First-principles data

At the r2SCAN level, an O atom (bonded to 2 In and 1 Zn; 2.81 Å from the defect) at interstitial H (charge +1; as a hydroxyl; nearest metals Ga at 2.3 Å, Ga at 2.7 Å, Zn at 2.7 Å, In at 2.8 Å and Zn at 3.0 Å) in a-InGaZnO₄ model prepared by cooling at 270 K/ps (remark: such values missed their lab check; a learned potential made the glass) shows a NQCC C_Q for ¹⁷O of 4.96 MHz and an EFG asymmetry parameter η of 0.79.
At the r²SCAN+rVV10 level, a C atom (in a molecule with no bond to the surface; bonded to 3 H and C; one of 3 alike) of intact adsorbed tBuCOOH on amorphous SiO2 with 4.1 OH per nm² (coverage 0.69 per nm²) (remark: one small patch, and a learned potential made the glass; the surface is metastable, as it has a lower form) shows a d(C–H) of 1.09 Å, a length of the C–C bond of 1.54 Å and a height relative to the topmost heavy atom of the surface before adsorption of 1.2 Å.